Calculated properties

Q: What does HSE12 give for La4WAs2Te (space group P2/m)?
A: The calculated band gap Eg is 0.0 eV.

Q: What does LDA give for a sheet of ScGeBiTe4 (+1.5% biaxial strain in its plane)?
A: The orientationally averaged effective hole mass (harmonic average) is 0.572 mₑ.

Q: What does HSE06 give for Cs3K2AgSb2 (cesium potassium silver antimonide) (space group R-3m) (-3.6% biaxial strain parallel to (10-10), zero out-of-plane strain)?
A: The calculated band gap Eg is 1.8 eV.

Task: estimate the vdW-DF2 result for the Co-Ni-Cu compound Co2Ni2Cu3 (space group Imm2) (under an applied pressure of 4 GPa).
Answer: magnetic moment 0.5 Bohr magnetons per atom